Calculated properties

crystal; system; theory; Ir-C distance in the transition state (breaking bond) [Å]; magnitude of the transition state's imaginary frequency (rigid slab) [cm-1]; net Bader charge on the adsorbate in the transition state [e]; zero-point correction to the forward barrier [eV]
reaction Ir(C2H4)2(Cp)* → Ir(C2H4)(Cp)* + C2H4* on Ir(111) precovered with 5.0 O per nm²; 1.61 nm² of surface per periodic cell; rev-vdW-DF2; 3.36; 43; 0.16; -0.14